ordered Ge1.5Si1.5C (space group #8)
functional: HSE03+SOC
density of states within about 0.2 eV of the Fermi energy: 0.048 states/eV per atom

ordered Cd0.5Zn0.5S (space group #156), biaxially strained by +2% in the (0001) plane, cell otherwise fixed
functional: GGA-PBEsol
remark: doubtful
static dielectric constant κ: 10.0

ordered Sc0.5In0.25Al0.25N (space group #6)
functional: mBJ
remark: doubtful
harmonic average of the effective mass of holes over crystal directions: 1.148 m₀

Hf5TiFe4Ni2 (space group I4/mmm)
functional: r2SCAN+rVV10
V/N: 14.8 Å^3/atom